Simulation summary

C at the coincidence boundary between Cu (111) and hexagonal wurtzite AlN (0001) terminated by Al, 1 solute per 0.72 nm², 13:9 surface unit cell match, twist angle 13.9°, AlN strain -2.2% and -2.2% | r2SCAN (remark: not checked against measurements; an idealized interface, with no sites tried inside the AlN; the conductor would break within itself first) | free-surface segregation energy from an interstitial site in bulk Cu (negative if bound), solute on the Cu fracture surface: -0.29 eV
fcc Cu Σ7(111) twist GB with a solute O atom, one impurity atom per 1.16 nm² | r2SCAN (remark: not checked against measurements) | FS segregation energy with the solute in its most stable site on either fracture surface, interstitial site in bulk Cu as zero (negative = bound): -1.88 eV